Computed values

LDA predicts that a neutral Sn_{Ga} center in intermetallic La5Ga2Sn (space group I4/mcm) (relative to the pure elements, supercell of 32 atoms) (remark: doubtful: it includes the strain energy of another functional's geometry) has an E_form of -0.8 eV.